Calculated properties

Al12Ni2Rh6Ru3Ir (No. 42)
functional: DFT (r2SCAN)
ΔHf: -0.99 eV atom⁻¹

PbSiN2 (P3m1), sheet, 3 layers
functional: PBE+D3
remark: doubtful
work function φ: 5.78 eV